[r2SCAN meta-GGA] EuGeSbO6 (P312): electron effective mass in the ab plane = 12 m0, electron effective mass along the c axis = 9.4 m0